compound, symmetry, functional, remark, magnetic moment per atom [Bohr magnetons per atom]
LaYNiS5, P2_1/c, r2SCAN+rVV10, -, 0.00
Mn2VS4, Cmmm, r2SCAN+rVV10, -, 0.00
Ba4Sm4Zn2Ni2Mn2Fe2O21, P-4m2, DFT (r2SCAN), 4f moments left out, 0.00
Li3Mn8Al5, Pm-3m, DFT (r2SCAN), -, 0.00
wurtzite-derived Mg2SbN3, Cmc21, r2SCAN+rVV10, -, 0.00
Nb2V4InSn, Amm2, DFT (r2SCAN), -, 0.00
PtBe2B2, Aea2, DFT (r2SCAN), -, 0.00
BAsF6, P1, r2SCAN+rVV10, -, 0.00
AuGaZrO4, Cm, DFT (r2SCAN), -, 0.00
CuSc2Te2F4, Pmm2, r2SCAN+rVV10, -, 0.00
Li2CuFeRh4O9, R3m, r2SCAN+U, the magnetic order is undecided, 0.00
Ti3NbFe6Sb4, Cmm2, DFT (r2SCAN), the magnetic order is undecided, 0.18
YSnON, R3m, r2SCAN+rVV10, -, 0.00
Ba4Mn2TaSbO11F, I4mm, DFT (r2SCAN), -, 0.02
Sr2IrO5, Pna2_1, DFT (r2SCAN), -, 0.00
MgTe2I6, Fddd, r2SCAN+rVV10, -, 0.00